DFT results

According to HSE06, trigonal AcGaWO6 (#149) has a computed lowest direct bandgap of 4.26 eV, a computed E_gap with SO coupling of 3.99 eV and a computed lowest direct bandgap including spin-orbit interaction of 4.11 eV. According to r2SCAN, hexagonal BaCu2In (#194) has a volume of 25.1 Å3/atom. According to r2SCAN, hexagonal Er2CoAl3 (#194) has a heat of formation of -0.51 eV/atom. At the r2SCAN level, monoclinic CaZrSi2O7 (#5) shows a Zr 4d orbital occupancy per atom of 1.7, an occupied Zr 4d band centre relative to the VBM of -3.21 eV, a Si 3p orbital occupancy per atom of 0.9, an occupied Si 3p band centre relative to the VBM of -3.93 eV, an O 2p orbital occupancy per atom of 5.1 and an occupied O 2p band centre relative to the VBM of -2.26 eV. According to r2SCAN, tetragonal YbCu2Si2 (#139) has an imaginary part of the interband dielectric function at 0.5 eV of 55, an imaginary part of the interband dielectric function at 0.75 eV of 69, an imaginary part of the interband dielectric function at 1 eV of 26, an imaginary part of the interband dielectric function at 1.25 eV of 16, an imaginary part of the interband dielectric function at 1.5 eV of 11 and an imaginary part of the interband dielectric function at 2 eV of 11. At the r2SCAN level, monoclinic BaMg11Ag (#12) shows an imaginary part of the interband dielectric function at 3 eV of 4.8 and an imaginary part of the interband dielectric function at 5 eV of 1.2. At the r2SCAN level, NaTlZrF6 (P-31c) shows a F 2p orbital occupancy per atom of 5.6 and an occupied F 2p band centre relative to the VBM of -2.59 eV. At the r2SCAN level, EuMo6S8 (P-1) shows a band center ε_3p − E_F of occupied S states of -3.79 eV. According to r2SCAN+rVV10, trigonal RbLiThCl6 (#163) has an absolute value of eQV_zz/h at the lithium nucleus of 0.019 MHz, a maximum lithium nuclear quadrupole resonance (NQR) frequency of 0.009 MHz, a V_zz(Th) of 3.63 ×10²¹ V/m², an asymmetry parameter of the electric field gradient at Th of 0.00, an absolute value of eQV_zz/h at the thorium nucleus of 273 MHz and a maximum thorium nuclear quadrupole resonance (NQR) frequency of 82.0 MHz. At the r2SCAN level, orthorhombic Sr4GeSi3 (#25) shows a stiffness matrix element C11 of 94.4 GPa, a stiffness matrix element C12 of 26.0 GPa, a stiffness matrix element C13 of 21.0 GPa, a stiffness matrix element C22 of 90.2 GPa, a stiffness matrix element C23 of 28.4 GPa and a stiffness matrix element C33 of 77.9 GPa. At the r2SCAN level, monoclinic Li3Bi2PuS6 (#12) shows an electron effective mass m* of 7.90 mₑ. According to r2SCAN with spin–orbit coupling, monoclinic ZnGe(PO4)2 (#12) has a magnitude of the valence-band spin splitting of 0.00 meV, a valence-band spin-splitting constant of 0.00 eV Å, a spin splitting Δ_CB of 0.00 meV and a spin-splitting parameter α of the conduction band of 0.00 eV Å. According to r2SCAN+rVV10, orthorhombic BaZnS2 (#62) has a hole mass along the a-axis of 0.28 mₑ, a m*_h,∥c of 2.6 mₑ and a hole effective mass along b of 3.8 mₑ. At the r2SCAN level, trigonal Hf3ZrSb2P2 (#156) shows a mean net atomic charge of Hf from Bader analysis of 1.63 e, a mean net atomic charge of Zr from Bader analysis of 1.57 e, a mean net atomic charge of Sb from Bader analysis of -1.28 e and a mean net atomic charge of P from Bader analysis of -1.95 e. According to r2SCAN, Y2CuIn8 (P4/mmm) has a heat of formation of -0.39 eV/atom. At the r2SCAN level, orthorhombic SrLaGe3 (#63) shows an absolute value of eQV_zz/h at the lanthanum nucleus of 22.8 MHz and a maximum lanthanum nuclear quadrupole resonance (NQR) frequency of 4.87 MHz.